1. unmodified nickel (111), ordered monolayer of the carboxylic acid C5H10O2 (R-COOH → RCOO* + ½ H2, R = butyl), 4.81 molecules per nm², 1 per cell: BEEF-vdW on rev-vdW-DF2 geometries (remark: not checked against measurements) grafting energy per molecule from the vapour onto the ungrafted surface (favourable when negative) -0.86 eV, work function of the bare surface 5.28 eV
2. unmodified gold (111), ordered monolayer of the sulfonic acid C12H26O3S (R-SO3H → RSO3* + ½ H2, R = dodecyl), 4.58 molecules per nm², 1 per cell: r²SCAN+rVV10 on rev-vdW-DF2 geometries (remark: not checked against measurements; without the herringbone reconstruction) grafting energy per molecule from the vapour onto the ungrafted surface (favourable when negative) -1.28 eV, work function of the bare surface 5.25 eV
3. bare tetragonal SrTiO3(001), TiO2-ended, ordered monolayer of the phosphonic acid C4H11O3P (R-PO(OH)2 → RPO3H* + H*, R = butyl, H* on a surface anion), 3.3 molecules per nm², 1 per cell: BEEF-vdW on rev-vdW-DF2 geometries (remark: not checked against measurements) grafting energy per molecule from the vapour onto the ungrafted surface (favourable when negative) -2.90 eV
4. bare Cu(110), ordered monolayer of the phosphonic acid C18H39O3P (R-PO(OH)2 → RPO3H* + ½ H2, R = octadecyl), 3.19 molecules per nm², 2 per cell: rev-vdW-DF2 (remark: not checked against measurements; a thicker slab binds a little more weakly) grafting energy per molecule from the vapour onto the ungrafted surface (favourable when negative) -3.16 eV, reaction energy per unit area relative to the uncoated surface and gas-phase molecules (negative = favorable) -10.1 eV/nm²
5. clean β-Mo2N (001) surface, ordered monolayer of the phosphonic acid C12H27O3P (R-PO(OH)2 → RPO3H* + ½ H2, R = dodecyl), 3.69 molecules per nm², 2 per cell: optB88-vdW on rev-vdW-DF2 geometries (remark: not checked against measurements; r2SCAN+rVV10's magnetism here may be an artefact; the uncoated surface has a lower, rebuilt form; protons moved, so the layer isn't quite the equation's product) grafting energy per molecule from the vapour onto the ungrafted surface (favourable when negative) -4.60 eV
6. unmodified rhodium (111), ordered monolayer of the sulfonic acid C4H10O3S (R-SO3H → RSO3* + ½ H2, R = butyl), 3.22 molecules per nm², 1 per cell: optB88-vdW on rev-vdW-DF2 geometries (remark: not checked against measurements) grafting energy per molecule from the vapour onto the ungrafted surface (favourable when negative) -1.62 eV
7. bare Al(111), ordered monolayer of the thiol C18H38S (R-SH → RS* + ½ H2, R = octadecyl), 4.84 molecules per nm², 1 per cell: BEEF-vdW on rev-vdW-DF2 geometries (remark: not checked against measurements; a thicker slab binds a little more weakly) grafting energy per molecule from the vapour onto the ungrafted surface (favourable when negative) -1.94 eV
8. bare Ta(110), ordered monolayer of the alcohol C10H5F17O (R-OH → RO* + ½ H2, R = 1H,1H,2H,2H-perfluorodecyl), 3.26 molecules per nm², 1 per cell: r²SCAN+rVV10 on rev-vdW-DF2 geometries (remark: not checked against measurements) grafting energy per molecule from the vapour onto the ungrafted surface (favourable when negative) -3.34 eV, work function of the bare surface 5.00 eV
9. unmodified TiN (100) surface, ordered monolayer of the carboxylic acid C8H8O2 (R-COOH → RCOO* + ½ H2, R = benzyl), 3.74 molecules per nm², 1 per cell: rev-vdW-DF2 (remark: not checked against measurements) grafting energy per molecule from the vapour onto the ungrafted surface (favourable when negative) -2.62 eV, reaction energy per unit area relative to the uncoated surface and gas-phase molecules (negative = favorable) -9.8 eV/nm², work function of the bare surface 3.20 eV
10. unmodified titanium (0001), ordered monolayer of the amine C4H11N (R-NH2 → RNH2*, R = butyl), 5.39 molecules per nm², 2 per cell: optB88-vdW on rev-vdW-DF2 geometries (remark: not checked against measurements; r2SCAN+rVV10's magnetism here may be an artefact; without spin, though the layer may be magnetic) grafting energy per molecule from the vapour onto the ungrafted surface (favourable when negative) -1.39 eV
11. unmodified GaN (10-10) surface, ordered monolayer of the alcohol C10H5F17O (R-OH → RO* + H*, R = 1H,1H,2H,2H-perfluorodecyl, H* on a surface anion), 2.43 molecules per nm², 2 per cell: r²SCAN+rVV10 on rev-vdW-DF2 geometries (remark: not checked against measurements) grafting energy per molecule from the vapour onto the ungrafted surface (favourable when negative) -3.47 eV
12. bare (1-102) surface of α-Al2O3, ordered monolayer of the amine C8H19N (R-NH2 → RNH2*, R = octyl), 4.11 molecules per nm², 1 per cell: rev-vdW-DF2 (remark: not checked against measurements) grafting energy per molecule from the vapour onto the ungrafted surface (favourable when negative) -2.34 eV, reaction energy per unit area relative to the uncoated surface and gas-phase molecules (negative = favorable) -9.6 eV/nm²
13. unmodified AlN (10-10) surface, ordered monolayer of the amine C18H39N (R-NH2 → RNH2*, R = octadecyl), 2.59 molecules per nm², 2 per cell: r²SCAN+rVV10 on rev-vdW-DF2 geometries (remark: not checked against measurements; protons moved, so the layer isn't quite the equation's product) grafting energy per molecule from the vapour onto the ungrafted surface (favourable when negative) -4.05 eV
14. clean β-Ga2O3 (010) surface, ordered monolayer of the amine C8H19N (R-NH2 → RNH2*, R = octyl), 1.46 molecules per nm², 1 per cell: r²SCAN+rVV10 on rev-vdW-DF2 geometries (remark: not checked against measurements; the uncoated surface has a lower, rebuilt form) grafting energy per molecule from the vapour onto the ungrafted surface (favourable when negative) -2.84 eV
15. bare monoclinic WO3(001), ordered monolayer of the carboxylic acid C12H25NO2 (R-COOH → RCOO* + H*, R = 11-aminoundecyl, H* on a surface anion), 1.84 molecules per nm², 1 per cell: optB88-vdW on rev-vdW-DF2 geometries (remark: not checked against measurements; protons moved, so the layer isn't quite the equation's product) grafting energy per molecule from the vapour onto the ungrafted surface (favourable when negative) -2.60 eV
16. bare rutile GeO2(110), ordered monolayer of the amine C8H19N (R-NH2 → RNH2*, R = octyl), 3.74 molecules per nm², 2 per cell: rev-vdW-DF2 (remark: not checked against measurements; sensitive to the slab's thickness) grafting energy per molecule from the vapour onto the ungrafted surface (favourable when negative) -2.12 eV, reaction energy per unit area relative to the uncoated surface and gas-phase molecules (negative = favorable) -7.9 eV/nm²
17. unmodified MgO (100) surface, ordered monolayer of the amine C4H11N (R-NH2 → RNH2*, R = butyl), 4.55 molecules per nm², 2 per cell: optB88-vdW on rev-vdW-DF2 geometries (remark: not checked against measurements) grafting energy per molecule from the vapour onto the ungrafted surface (favourable when negative) -1.07 eV
18. bare RuAl(110), ordered monolayer of the thiol C2H6S (R-SH → RS* + ½ H2, R = ethyl), 3.19 molecules per nm², 2 per cell: r²SCAN+rVV10 on rev-vdW-DF2 geometries (remark: not checked against measurements; r2SCAN+rVV10's magnetism here may be an artefact) grafting energy per molecule from the vapour onto the ungrafted surface (favourable when negative) -2.26 eV, work function of the bare surface 4.82 eV
19. bare TiO2(110) in the rutile structure, ordered monolayer of the carboxylic acid C12H25NO2 (R-COOH → RCOO* + H*, R = 11-aminoundecyl, H* on a surface anion), 3.49 molecules per nm², 2 per cell: BEEF-vdW on rev-vdW-DF2 geometries (remark: not checked against measurements; sensitive to the slab's thickness; protons moved, so the layer isn't quite the equation's product) grafting energy per molecule from the vapour onto the ungrafted surface (favourable when negative) -1.98 eV
20. adsorbate-free hexagonal-phase La2O3(0001), ordered monolayer of the thiol C6H6S (R-SH → RS* + H*, R = phenyl, H* on a surface anion), 2.99 molecules per nm², 2 per cell: r²SCAN+rVV10 on rev-vdW-DF2 geometries (remark: not checked against measurements; includes a rearrangement of the surface) grafting energy per molecule from the vapour onto the ungrafted surface (favourable when negative) -1.81 eV
21. unmodified platinum (111), ordered monolayer of the alcohol C8H18O (R-OH → RO* + ½ H2, R = octyl), 4.28 molecules per nm², 2 per cell: optB88-vdW on rev-vdW-DF2 geometries (remark: not checked against measurements) grafting energy per molecule from the vapour onto the ungrafted surface (favourable when negative) -0.47 eV
22. clean wurtzite ZnO(10-10), ordered monolayer of the thiol C11H24S (R-SH → RS* + H*, R = undecyl, H* on a surface anion), 2.98 molecules per nm², 1 per cell: rev-vdW-DF2 (remark: not checked against measurements) grafting energy per molecule from the vapour onto the ungrafted surface (favourable when negative) -2.73 eV, reaction energy per unit area relative to the uncoated surface and gas-phase molecules (negative = favorable) -8.2 eV/nm²
23. unmodified iridium (111), ordered monolayer of the thiol C11H25NS (R-SH → RS* + ½ H2, R = 11-aminoundecyl), 5.24 molecules per nm², 1 per cell: optB88-vdW on rev-vdW-DF2 geometries (remark: not checked against measurements; a thicker slab probably binds a little more strongly) grafting energy per molecule from the vapour onto the ungrafted surface (favourable when negative) -2.83 eV
24. clean (-111) surface of monoclinic ZrO2, ordered monolayer of the thiol C11H22S (R-SH → RS* + H*, R = undec-10-enyl, H* on a surface anion), 4.51 molecules per nm², 2 per cell: optB88-vdW on rev-vdW-DF2 geometries (remark: not checked against measurements; protons moved, so the layer isn't quite the equation's product) grafting energy per molecule from the vapour onto the ungrafted surface (favourable when negative) -2.29 eV